YSiO in R-3m, neutral oxygen-site vacancy, 24-atom supercell, elemental reference states by HSE06 (remark: doubtful: it includes the strain energy of another functional's geometry) → formation energy 6.22 eV
VCoSi (vanadium cobalt silicide) in R-3m, neutral native vanadium interstitial, 24-atom supercell, elemental reference states by r2SCAN → formation energy -0.65 eV
In4AgSbSe8 in R3m, neutral antisite antimony on the indium sublattice (4-fold site), 28-atom supercell, elemental reference states by PET-OMat-S (machine-learned potential) → formation energy 1.02 eV
MnRuNiGa intermetallic in F-43m, neutral antisite nickel on the gallium sublattice, 32-atom supercell, elemental reference states by PBEsol (remark: doubtful: the cells may be in different spin or electronic states, so their differences needn't come from the stated change) → formation energy 1.62 eV